DFT results

1. amorphous SiO2 slab bearing 4.1 OH per square nanometer of surface, band of the bend of CH bonded to two C and Hf (mixed with the C-C stretch of CH bonded to two C and Hf; the 4th highest in wavenumber of 6 such; 2 modes per cell) at the reacting site after the step O-H* + (O)2Hf(C5H5)(NMe2)* → (O)3Hf(C5H5)* + HNMe2 (earlier: HfCp(NMe2)3 binds at O-H and loses NMe2 as HNMe2, then the grafted group loses NMe2 as HNMe2 to another O-H), simulation cell of 1.5 nm²: r2SCAN+rVV10 (remark: not checked against measurements; one small patch, and a learned potential made the glass; the product may have lower forms) infrared intensity (per cell, field normal to the surface) 7.5 km/mol
2. H-terminated Si(100)-(2×1) (one H per dimer atom), band of the torsion of CH3 bonded to C (2 modes per cell) at the reacting site after the step Si-H* + Mo(NtBu)2(NMe2)2 → Si-Mo(NtBu)2(NMe2)* + HNMe2, simulation cell of 1.2 nm²: DFT (PBEsol) (remark: not checked against measurements; the product may have lower forms; rough, from few k-points) infrared intensity (per cell, summed over both in-plane directions) 1.6 km/mol
3. β-Si3N4(0001) surface terminated with 6.0 NH2 and 6.0 NH per nm², band of the antisymmetric N-H stretch of weakly hydrogen-bonded NH2 bonded to Si (one mode per cell) at the reacting site before the step N-HfCl(NH2)2* + NH3 → N-Hf(NH2)3* + HCl (earlier: HfCl4 binds at N-H and loses Cl as HCl, then NH3 replaces the grafted group's Cl with NH2, releasing HCl (twice)), simulation cell of 1.5 nm²: DFT (PBEsol) (remark: not checked against measurements; rough, from few k-points) infrared intensity (per cell, summed over both in-plane directions) 42 km/mol
4. pristine Mo(110) slab, band of the antisymmetric C-H stretch of CH3 bonded to three Mo (the higher in wavenumber of 2 such; one mode per cell) at the reacting site after the step AlMe3 → AlMe2* + Me*, simulation cell of 1.1 nm²: DFT (PBEsol) (remark: not checked against measurements; the product may have lower forms) infrared intensity (per cell, field normal to the surface) 0.3 km/mol